SrCa2O3 (P-3m1), at 6 GPa; LDA; calculated E_gap: 3.17 eV
Mg3In2O6 (R3m); GW (G0W0@HSE06); calculated E_gap: 3.45 eV
ordered In0.5Al0.5P0.25Sb0.75 (Pmm2); PBE0; calculated E_gap: 1.60 eV
Mo (Fd-3m); PBEsol; calculated E_gap: 0.00 eV [measured: Mo (phase not stated): band gap 0 eV (a metal, no gap)]